{"compound": "alpha-dibismuth trimolybdenum dodecaoxide", "system": "F dopant on an O site (FO), 4e site, x = 0.38, y = 0.21, z = 0.43, in the growth limit that most favours the defect", "method": "r²SCAN with HSE06 band edges", "remark": "further charges may be stable", "E_f(q = +1, EF = E_VBM) [eV]": -2.05, "E_f(q = 0, EF = E_VBM) [eV]": 0.58, "E_f(q = -1, EF = E_VBM) [eV]": 4.41}
{"compound": "ordered CuIn0.5Al0.5Se2", "space_group": "I-42m", "system": "vacancy on the In sublattice (VIn), in the growth regime where the defect forms most readily", "method": "r²SCAN with HSE06 band edges", "remark": "further charges may be stable", "E_f(q = +1, EF = E_VBM) [eV]": 2.57, "E_f(q = -1, EF = E_VBM) [eV]": 2.78, "E_f(q = -2, EF = E_VBM) [eV]": 3.18, "E_f(q = -3, EF = E_VBM) [eV]": 4.01}
{"compound": "Ga2GeSe", "space_group": "I-42d", "system": "B dopant on a Ge site (BGe), in the growth regime where the defect forms most readily", "method": "r²SCAN with HSE06 band edges", "E_f(q = 0, EF = E_VBM) [eV]": 1.50, "E_f(q = -1, EF = E_VBM) [eV]": 1.53}
{"compound": "PtIn6Ge2O9", "space_group": "Fm-3m", "system": "vacancy on the O sublattice (VO), 4b lattice site, (x, y, z) = (0.5, 0.5, 0.5), growth limit where this defect forms most easily", "method": "r²SCAN with HSE06 band edges", "remark": "further charges may be stable", "E_f(q = +2, EF = E_VBM) [eV]": -2.03, "E_f(q = +1, EF = E_VBM) [eV]": -0.36, "E_f(q = 0, EF = E_VBM) [eV]": 1.62}
{"compound": "ordered Mg0.5Zn0.5Se", "space_group": "Pmc21", "system": "Al dopant on a Zn site (AlZn), in the growth regime where the defect forms most readily", "method": "r²SCAN+rVV10 with HSE06 band edges", "E_f(q = +1, EF = E_VBM) [eV]": -1.86, "E_f(q = 0, EF = E_VBM) [eV]": 1.09, "E_f(q = -1, EF = E_VBM) [eV]": 4.37}
{"compound": "Zn2Si2AsP3", "space_group": "C2", "system": "Al on Si's site, in the growth that favours it most", "method": "r²SCAN with HSE06 band edges", "E_f(q = 0, EF = E_VBM) [eV]": 1.01, "E_f(q = -1, EF = E_VBM) [eV]": 1.05}
{"compound": "Be2SnSiAs4", "space_group": "I-4", "system": "interstitial H, in the growth that favours it most", "method": "r²SCAN with HSE06 band edges", "E_f(q = +1, EF = E_VBM) [eV]": 1.29, "E_f(q = -1, EF = E_VBM) [eV]": 2.76}
{"compound": "orthorhombic silicon diarsenide", "system": "P dopant on an As site (PAs), 4g position, fractional coordinates 0.17, 0.29, 0, growth environment where the defect forms most readily", "method": "r²SCAN+rVV10 with HSE06 band edges", "E_f(q = 0, EF = E_VBM) [eV]": -0.05}
{"compound": "ordered In0.25Ga0.75N", "space_group": "P3m1", "system": "Mg dopant on a Ga site (MgGa), Wyckoff position 1b (1/3, 2/3, 0.26), in equilibrium with the host's decomposition products", "method": "r²SCAN with HSE06 band edges", "E_f(q = 0, EF = E_VBM) [eV]": 1.27, "E_f(q = -1, EF = E_VBM) [eV]": 1.41}
{"compound": "CaAgP", "space_group": "P-62m", "system": "O dopant on a P site (OP), 2d (1/3, 2/3, z) with z = 0.5, growth limit where the defect's ΔHf is lowest", "method": "r²SCAN with HSE06 band edges", "E_f(q = +1, EF = E_VBM) [eV]": 3.04, "E_f(q = 0, EF = E_VBM) [eV]": 3.18}
{"compound": "ZnSnAsP", "space_group": "I212121", "system": "vacancy on the Sn sublattice (VSn), in the growth regime where the defect forms most readily", "method": "r²SCAN with HSE06 band edges", "E_f(q = +2, EF = E_VBM) [eV]": 1.64, "E_f(q = +1, EF = E_VBM) [eV]": 1.86, "E_f(q = 0, EF = E_VBM) [eV]": 1.74, "E_f(q = -1, EF = E_VBM) [eV]": 3.48, "E_f(q = -2, EF = E_VBM) [eV]": 4.76, "E_f(q = -3, EF = E_VBM) [eV]": 5.85}
{"compound": "SrCa(CO3)2", "space_group": "Pmc21", "system": "Ca on Sr's site, in the growth that favours it most", "method": "r²SCAN with HSE06 band edges", "remark": "further charges may be stable", "E_f(q = 0, EF = E_VBM) [eV]": 0.15}